{"formula": "TiTa3Si2", "sg": "F222", "xc": "DFT-r2SCAN", "net spin moment [μ_B/atom]": 0.00}
{"formula": "tetragonal NbScSi", "sg": "P4/nmm, no. 129", "xc": "DFT-r2SCAN", "remark": "the magnetic order is undecided", "net spin moment [μ_B/atom]": 0.20}
{"formula": "orthorhombic AlAsGe₂", "sg": "Pmn2₁, no. 31", "xc": "r2SCAN+rVV10", "net spin moment [μ_B/atom]": 0.00}
{"formula": "trigonal Al₅CsIr₈Pt₄Sc₉Te₂", "sg": "P3m1, no. 156", "xc": "DFT-r2SCAN", "remark": "the magnetic order is undecided", "net spin moment [μ_B/atom]": 0.03}
{"formula": "tetragonal CaGd₅N₈Sm₂", "sg": "I4/mmm, no. 139", "xc": "DFT-r2SCAN", "remark": "4f moments left out", "net spin moment [μ_B/atom]": 2.12}
{"formula": "cubic ordered Zr₀.₅Ti₀.₅N", "sg": "Fd-3m, no. 227", "xc": "DFT-r2SCAN", "net spin moment [μ_B/atom]": 0.00}
{"formula": "orthorhombic Ag₂S₂SeSi", "sg": "Cmc2₁, no. 36", "xc": "DFT-r2SCAN", "net spin moment [μ_B/atom]": 0.00}
{"formula": "triclinic Al₁₅AsBeHf₇O₄₀", "sg": "P1, no. 1", "xc": "r2SCAN0", "net spin moment [μ_B/atom]": 0.00}
{"formula": "monoclinic O₆V₅", "sg": "C2/c, no. 15", "xc": "DFT-HSE06", "net spin moment [μ_B/atom]": 0.00}
{"formula": "hexagonal Ir₂Rh", "sg": "P6₃/mmc, no. 194", "xc": "DFT-r2SCAN", "net spin moment [μ_B/atom]": 0.00}
{"formula": "tetragonal CaO₂Y", "sg": "P4/mmm, no. 123", "xc": "DFT-PBEsol", "net spin moment [μ_B/atom]": 0.00}
{"formula": "cubic Al₄CRbScSe₆", "sg": "F-43m, no. 216", "xc": "r2SCAN+rVV10", "net spin moment [μ_B/atom]": 0.00}
{"formula": "Pd4InAl", "sg": "P21/m", "xc": "r2SCAN+rVV10", "net spin moment [μ_B/atom]": 0.00}
{"formula": "Tm2Ru3Ge5", "sg": "Ibam", "xc": "DFT-r2SCAN", "remark": "4f moments left out", "net spin moment [μ_B/atom]": 0.00}
{"formula": "rhombohedral N₇Sc₅Ti₄", "sg": "R-3m, no. 166", "xc": "DFT-r2SCAN", "net spin moment [μ_B/atom]": 0.00}
{"formula": "tetragonal La₂O₆W", "sg": "I4₁/acd, no. 142", "xc": "DFT-r2SCAN", "net spin moment [μ_B/atom]": 0.00}
{"formula": "cubic CuPbPt₆", "sg": "Fm-3m, no. 225", "xc": "r2SCAN+rVV10", "net spin moment [μ_B/atom]": 0.00}
{"formula": "triclinic LiN₄Si₆", "sg": "P1, no. 1", "xc": "DFT-r2SCAN", "net spin moment [μ_B/atom]": 0.00}
{"formula": "tetragonal BBeIr₂Sr", "sg": "P4/mmm, no. 123", "xc": "DFT-PBEsol", "net spin moment [μ_B/atom]": 0.00}
{"formula": "orthorhombic Au₂PtY", "sg": "Pmmn, no. 59", "xc": "DFT-r2SCAN", "net spin moment [μ_B/atom]": 0.00}
{"formula": "rhombohedral As₁₈Sn₇", "sg": "R-3m, no. 166", "xc": "r2SCAN+rVV10", "net spin moment [μ_B/atom]": 0.00}
{"formula": "tetragonal Fe₃Si₅Y₂", "sg": "P4/mnc, no. 128", "xc": "DFT-r2SCAN", "net spin moment [μ_B/atom]": 0.00}
{"formula": "tetragonal La₅RuS₄", "sg": "I4/m, no. 87", "xc": "DFT-r2SCAN", "net spin moment [μ_B/atom]": 0.00}
{"formula": "orthorhombic Cu₄Fe₇Si₃", "sg": "Cmmm, no. 65", "xc": "DFT-r2SCAN", "net spin moment [μ_B/atom]": 1.17}
{"formula": "rhombohedral LiZn₇Zr₆", "sg": "R-3, no. 148", "xc": "DFT-r2SCAN", "net spin moment [μ_B/atom]": 0.00}
{"formula": "orthorhombic vanadium(II) phosphate", "sg": "Cmc2₁, no. 36", "xc": "r2SCAN+U", "net spin moment [μ_B/atom]": 0.00}
{"formula": "VMoO5(OH)", "sg": "P-1", "xc": "r2SCAN+D4", "net spin moment [μ_B/atom]": 0.00}
{"formula": "orthorhombic BaHKO₂", "sg": "Cmcm, no. 63", "xc": "r2SCAN+rVV10", "net spin moment [μ_B/atom]": 0.00}
{"formula": "Ga2S3", "sg": "R3m", "xc": "rev-vdW-DF2", "net spin moment [μ_B/atom]": 0.00}
{"formula": "Mn4SiBi2", "sg": "I4/mcm", "xc": "DFT-r2SCAN", "net spin moment [μ_B/atom]": 0.00}
{"formula": "NaSr5Mn6O18", "sg": "P63", "xc": "DFT-r2SCAN", "net spin moment [μ_B/atom]": 0.00}
{"formula": "rhombohedral CuNaS₄Ta₂", "sg": "R3m, no. 160", "xc": "HSEsol", "net spin moment [μ_B/atom]": 0.00}